First-principles data

With a mean-field microkinetic model on optB88-vdW//rev-vdW-DF2 (worse than guessing on published processes), we obtain for the thermal ALD process for CoSi with Co(CH2CHCH2)(CO)3 as the first precursor and SiH2I2 as the second reactant on Co- and Si-co-terminated CoSi(100) (doses: 10 Pa for 2 s then 100 Pa for 10 s, with 5 s purges) (remark: this model missed its lab check; growth from the precursor alone may be false; the model has no sink for the precursor's carbon, so any that stays limits growth; some by-products' volatility is assumed; self-limited growth, off the film's composition, with solid SiC favoured) a net number of Co atoms deposited per unit area per cycle at 100 °C of 0.57 atoms/nm² and a net number of Si atoms deposited per unit area per cycle at 100 °C of 1.1 atoms/nm².
With a mean-field microkinetic model on optB88-vdW//rev-vdW-DF2 (worse than guessing on published processes), we obtain for a thermal ALD recipe for CoSi2 that doses Co(Me-amd)2 and then Si3H8 onto the Si-terminated CoSi2(111) substrate (doses: 10 Pa for 2 s then 100 Pa for 10 s, with 5 s purges, Me-amd: N,N'-dimethylacetamidinate) (remark: this model missed its lab check; growth from the precursor alone may be false; the precursor already loosens a ligand as it lands; the model has no sink for the precursor's carbon, so any that stays limits growth; no growth of CoSi2, with solid C favoured; that may be false, as this functional puts deposition too far uphill) a net number of Co atoms deposited per unit area per cycle at 100 °C of 0.00 atoms/nm² and a net number of Si atoms deposited per unit area per cycle at 100 °C of 0.00 atoms/nm².